First-principles data

Formula	Case	Functional	Remark	Result
elementary step SiH3CH3* → CH3* + SiH3* on the Si-terminated tetragonal MoSi2(112) slab bearing 19.4 Mo per nm²	1.24 nm² of surface per periodic cell	harmonic transition-state theory on rev-vdW-DF2	this method missed its lab check on clean surfaces' barriers; the surface itself rearranges; the layer rearranges into a lower form than its reference; an adsorbed state may be short-lived	log10 of the reverse rate constant in s⁻¹ at 300 °C, per site at unit coverages -2.4
gaseous CuCp(NH3)	name: ammine(cyclopentadienyl)copper	G0W0@ωB97X-D3(BJ)//ωB97X-D3(BJ)	not checked against measurements	binding energy of the occupied level numbered 13 from the HOMO, degenerate sets counted once 25.7 eV; binding energy of the occupied level numbered 14 from the HOMO, degenerate sets counted once 29.5 eV
hydroxylated rutile-phase SnO2(110) with 4.7 on-top OH and 4.7 bridging OH per square nanometre	C atom (in C2H5O; bonded to 3 H and C) of the adsorbed product of the step OH* + EtOH → OEt* + H2O, adsorption density 0.78 nm⁻²	HSE06 ΔSCF on r2SCAN+rVV10 geometries	not checked against measurements; the product may have lower forms	C 1s BE shift relative to the free EtOH molecule (C bonded to 3 H and C) -0.91 eV
polar orthorhombic (Pca21) HfO2 with Sc on 6.25% of the cation sites and compensating vacancies on 1.56% of the O sites	(001) film at +1% biaxial strain, one quasi-random Hf30Sc2O63 cell, uniform polarization reversal with the polar and spacer layers swapping roles	r2SCAN+rVV10	-	mean anion travel with respect to the cation sublattice 0.528 Å; Z* of an anion averaged over its travel -1.91 e
amorphous In-Ga oxide (In:Ga = 1:5)	Ga atom (bonded to 4 O; to 5 O without the defect; 1.87 Å from the defect) at an O vacancy (charge +2; the missing O was bonded to 3 Ga; nearest metals Ga at 1.9 Å, Ga at 2.2 Å, Ga at 2.8 Å, Ga at 3.0 Å and Ga at 3.3 Å)	LAK on r2SCAN geometries	such values missed their lab check; a learned potential made the glass; includes a lasting rearrangement of the glass	⁷¹Ga quadrupole coupling constant (C_Q) -26.6 MHz
fully passivated Si(100)-2×1 with one NH2 on each dimer atom along one side of the row and one H on each along the other	those unreacted Si-H bonds that were held in place (3 per cell) around the step N-H* + Hf(NEtMe)4 → N-Hf(NEtMe)3* + HNEtMe, cell covering 1.2 square nanometres	finite-field PBEsol	not checked against measurements; the product may have lower forms; each bond is taken as a local mode	total IR absorption intensity of these bonds' stretches in the step's product state (E-field along the surface normal) 33 km/mol
gas-phase oxidative addition Ru(Me-amd)2(CO) + HI → RuH(Me-amd)2I(CO)	Me-amd: N,N'-dimethylacetamidinate	transition-state theory with Eckart tunneling on ωB97M-V//ωB97X-D3(BJ)	this method missed its lab check on rates; in ωB97M-V at 300 °C it's limited by collisions, so only an upper bound; overstated, as the saddle lies below the reactants; may be far slower at low pressure	base-10 logarithm of the high-pressure-limit probability of reaction per collision at 100 °C 0.0; base-10 logarithm of the high-pressure-limit probability of reaction per collision at 200 °C 0.0; base-10 logarithm of the high-pressure-limit probability of reaction per collision at 300 °C -0.2; base-10 logarithm of the high-pressure-limit probability of reaction per collision at 400 °C -0.5
perfect crystal of fluorite CoSi2	uniaxial extension normal to (111), 0 K, transverse dimensions held constant, no shearing, minimal periodic cell forbids slip, + = tension	RPBE	-	stress along the loading direction at 18% strain 24.6 GPa; stress along the loading direction at 21% strain 27.5 GPa; stress along the loading direction at 24% strain 29.6 GPa; stress along the loading direction at 27% strain 31.0 GPa; stress along the loading direction at 28.5% strain 31.5 GPa; stress along the loading direction at 29.25% strain 31.6 GPa